Calculated properties

r²SCAN predicts that ZnCaAsN in P4/nmm has a density of states within about 0.2 eV of the Fermi energy of 0.148 states/eV per atom. SevenNet-0 (machine-learned potential) predicts that Pb2AlTaO6 (lead aluminum tantalum oxide) in Fm-3m (at 6 GPa) has an average volume per atom of 12 Å³ per atom. r²SCAN gives the Ni-In compound Ni2In3 in P-3m1 (+2% biaxial strain in the (11-20) plane) a density of states within about 0.2 eV of the Fermi energy of 0.313 states/eV per atom and an average of the two in-plane principal stresses (tension taken as positive) of 3.529 GPa. r²SCAN gives La4O4TeS in Cmmm (-0.8% biaxial strain in the (100) plane) (remark: without LO-TO splitting) a highest optical phonon frequency at Γ of 544 cm^-1. r²SCAN gives Zn5MgGeO8 in Immm a formation energy of -1.8 eV/atom. PBEsol predicts that Sc2YGaN4 in C2/m (on the lattice of Sc2InGaN4) (remark: without LO-TO splitting) has a highest optical phonon frequency at Γ of 670 cm^-1. PET-OMat-S (machine-learned potential) gives InAu2AsS4 in P1 (at 6 GPa) an average volume per atom of 21 Å³ per atom. r²SCAN predicts that WFe3Si2 (tungsten iron silicide) in P4/mmm has a density of states within about 0.2 eV of the Fermi energy of 0.413 states/eV per atom.